DFT results

compound, space group, system, functional, remark, result
SrSbF5, Pbcm, -, a fit to the RPA's screening (on r²SCAN's bands), -, inverse range of the screening 1.39 Å⁻¹
Na-doped SnSe (10^18.85 cm⁻³) grown at 440 °C with an anion share of 1, -, -, VASP (PBEsol with hybrid band edges), "in holes, at the solubility limit", log10 of the doping limit per cm³ 19.90
"Si: silicon with 2 Si removed, in charge state −1, structure 2bf041", -, -, our DFT code (PBEsol), -, energy from the start -1.29 eV
AcAlN2, P3121, -, r²SCAN+rVV10, -, magnetic moment 0.00 μB/atom
Sm2O3, Cmc2_1, -, r2SCAN meta-GGA, 4f moments left out, magnetic moment 0.00 μB/atom
"TiN: the TiN(001) surface with 1 O, 1 Si, 2 Ti and 2 H added, and 1 N removed, structure 86999d", -, -, our DFT code (PBEsol), -, energy from the start -0.28 eV
Cu12La5Ba2, R-3m, -, r2SCAN meta-GGA, -, formation energy -0.16 eV/atom
GaAs region 0.6 µm thick with a doping level of 1 × 10¹⁵ cm⁻³, -, -, DFT (PBEsol), -, energy above the binaries 0.0 meV per atom
"CuI with 30% CuBr, doped with 10^15.1 cm⁻³ Li and 10^15 cm⁻³ Cd, grown at 285 °C with anion share 1", -, -, VASP (PBEsol with hybrid band edges), -, log10 of the holes per cm³ 18.84; acceptor level 0.176 eV; log10 of the compensating charge per cm³ 17.87
cubic ScF3 (100), -, different surface termination, r²SCAN+rVV10, may be polar, surface energy 2.15 J/m2
GaScBa2O5, Imma, -, r2SCAN meta-GGA, -, volume 15.3 Å³/atom
BiAsO4 (101), I4_1/a, -, "HSE06, with the vacuum from r²SCAN+rVV10", -, ionisation energy by HSE06 7.03 eV; electron affinity by HSE06 2.62 eV